DFT (r2SCAN) run on tetragonal TmBi₂O₄I (space group P4/mmm, #123) finished: electric field gradient (EFG) Vzz at bismuth nuclei = -22.2 ×10²¹ V/m², EFG asymmetry parameter η at the Bi site = 0.00, Bi quadrupolar coupling magnitude = 226 MHz, position of the highest-frequency peak in the bismuth NQR spectrum = 37.7 MHz, electric field gradient (EFG) Vzz at oxygen nuclei = 6.19 ×10²¹ V/m², EFG asymmetry parameter η at the O site = 0.83
r2SCAN+rVV10 run on orthorhombic K₂BeTe₂ (space group Ibam, #72) finished: electric field gradient (EFG) Vzz at potassium nuclei = -0.91 ×10²¹ V/m², EFG asymmetry parameter η at the K site = 0.89, K quadrupolar coupling magnitude = 1.32 MHz, position of the highest-frequency peak in the potassium NQR spectrum = 0.742 MHz, electric field gradient (EFG) Vzz at beryllium nuclei = 0.025 ×10²¹ V/m², EFG asymmetry parameter η at the Be site = 0.50
r2SCAN+U run on monoclinic Sr₃Co₂RhO₉ (space group C2, #5) finished: electric field gradient (EFG) Vzz at cobalt nuclei = 14.4 ×10²¹ V/m², EFG asymmetry parameter η at the Co site = 0.21, Co quadrupolar coupling magnitude = 146 MHz, position of the highest-frequency peak in the cobalt NQR spectrum = 31.1 MHz, electric field gradient (EFG) Vzz at rhodium nuclei = -2.23 ×10²¹ V/m², EFG asymmetry parameter η at the Rh site = 0.02
DFT (r2SCAN) run on Tb3Mn3Ga2Si (space group P-62m) finished: electric field gradient (EFG) Vzz at manganese nuclei = 3.28 ×10²¹ V/m², EFG asymmetry parameter η at the Mn site = 0.82, Mn quadrupolar coupling magnitude = 26.2 MHz, position of the highest-frequency peak in the manganese NQR spectrum = 7.13 MHz, electric field gradient (EFG) Vzz at gallium nuclei = 3.10 ×10²¹ V/m², EFG asymmetry parameter η at the Ga site = 0.90
DFT (r2SCAN) run on tetragonal LaIr₂Sn₂ (space group I4/mmm, #139) finished: electric field gradient (EFG) Vzz at lanthanum nuclei = 15.7 ×10²¹ V/m², EFG asymmetry parameter η at the La site = 0.00, La quadrupolar coupling magnitude = 78.1 MHz, position of the highest-frequency peak in the lanthanum NQR spectrum = 16.7 MHz, electric field gradient (EFG) Vzz at tin nuclei = -5.22 ×10²¹ V/m², EFG asymmetry parameter η at the Sn site = 0.00
DFT (r2SCAN) run on MnFePt2 (space group P4/mmm) finished: electric field gradient (EFG) Vzz at manganese nuclei = -1.90 ×10²¹ V/m², EFG asymmetry parameter η at the Mn site = 0.00, Mn quadrupolar coupling magnitude = 15.2 MHz, position of the highest-frequency peak in the manganese NQR spectrum = 4.55 MHz, electric field gradient (EFG) Vzz at iron nuclei = 6.63 ×10²¹ V/m², EFG asymmetry parameter η at the Fe site = 0.00
r2SCAN+rVV10 run on trigonal RbPbInBr₆ (space group P3̄1c, #163) finished: electric field gradient (EFG) Vzz at indium nuclei = -0.57 ×10²¹ V/m², EFG asymmetry parameter η at the In site = 0.00, In quadrupolar coupling magnitude = 10.6 MHz, position of the highest-frequency peak in the indium NQR spectrum = 1.76 MHz, electric field gradient (EFG) Vzz at bromine nuclei = 21.5 ×10²¹ V/m², EFG asymmetry parameter η at the Br site = 0.78
DFT (r2SCAN) run on tetragonal RuRh₂Au (space group P4/mmm, #123) finished: electric field gradient (EFG) Vzz at ruthenium nuclei = -2.31 ×10²¹ V/m², EFG asymmetry parameter η at the Ru site = 0.00, Ru quadrupolar coupling magnitude = 25.7 MHz, position of the highest-frequency peak in the ruthenium NQR spectrum = 7.71 MHz, electric field gradient (EFG) Vzz at rhodium nuclei = 0.81 ×10²¹ V/m², EFG asymmetry parameter η at the Rh site = 0.00